Simulation summary

According to vdW-DF2, HCOOH adsorbed on the clean Ti(0001) surface (associative (non-dissociative) adsorption at 0.84 nm⁻²) (remark: at best metastable, as a reacted form is lower in r2SCAN+rVV10) has a min. d(O–Ti), adsorbate O to surface Ti of 2.07 Å.

At the rev-vdW-DF2 level, EtOH adsorbate on bare TiC(100) (associative (non-dissociative) adsorption at 0.82 nm⁻²) shows a min. d(O–Ti), adsorbate O to surface Ti of 2.26 Å.